First-principles data

| Formula | Symmetry | Case | Functional | Remark | Surface energy [J/m²] |
|---|---|---|---|---|---|
| orthorhombic Li9BiSb2(001) slab | Immm, No. 71 | 13.9 Å thick | DFT-HSE06 | - | 0.56 |
| monoclinic zirconium ditelluride(010) slab | C2/m, No. 12 | 5.8 Å thick | optB88-vdW | doubtful: it includes the strain energy of another functional's geometry | 0.99 |